DFT results

compound  space group  method  result
VIrAl2  Fm-3m  DFT (r2SCAN)  unscreened plasma frequency 5.16 eV; root-mean-square Fermi velocity 6.28 ×10⁵ m/s; ρλ 12.7 ×10⁻¹⁶ Ω m²; current spin polarization -4 %
YCu4Au  F-43m  DFT (r2SCAN)  ΔHf -0.34 eV per atom
rhombohedral Y8AuAs3Te4  R-3m, #166  r2SCAN+rVV10  EF-referenced center of mass of the occupied As 4p partial DOS -3.14 eV; 5s-projected electron count per Te site in the occupied bands 1.6; EF-referenced center of mass of the occupied Te 5s partial DOS -12.38 eV; 5p-projected electron count per Te site in the occupied bands 4.6; EF-referenced center of mass of the occupied Te 5p partial DOS -3.99 eV
tetragonal ordered Ta0.5Nb0.5W  P4/mmm, #123  DFT (r2SCAN)  bulk modulus 250 GPa
MnInTiTe3  P21/m  r2SCAN+rVV10  magnitude of e²qQ/h at the In site 32.5 MHz; In NQR frequency ν_NQR (highest line) 5.09 MHz; principal component of the electric field gradient at the titanium site 4.13 ×10²¹ V/m²; asymmetry parameter η of the Ti EFG tensor 0.26; magnitude of e²qQ/h at the Ti site 24.7 MHz; Ti NQR frequency ν_NQR (highest line) 5.25 MHz
tetragonal Mg30AlVO32  P4/mmm, #123  r2SCAN+U  3p-projected electron count per Al site in the occupied bands 0.7; EF-referenced center of mass of the occupied Al 3p partial DOS -10.22 eV; 3d-projected electron count per V site in the occupied bands 3.6; EF-referenced center of mass of the occupied V 3d partial DOS -4.67 eV; 2p-projected electron count per O site in the occupied bands 5.5; EF-referenced center of mass of the occupied O 2p partial DOS -8.43 eV
triclinic CaCr2(P2O7)2  P1, #1  r2SCAN+U shifted to the HSE06 gap  E_onset (direct absorption, α = 1/μm) 4.81 eV; calculated absorption threshold measured from the band-gap energy 0.40 eV; E_onset (direct absorption, α = 10/μm) 5.96 eV; α at 589 nm (direct transitions only) 0.00 per μm; ideal solar cell efficiency for a 0.5 μm thick absorber with direct absorption only 0.0 %
Ca2RhSi2  C2/m  DFT (r2SCAN)  average net Bader charge per Ca atom 1.34 e; average net Bader charge per Rh atom -1.26 e; average net Bader charge per Si atom -0.71 e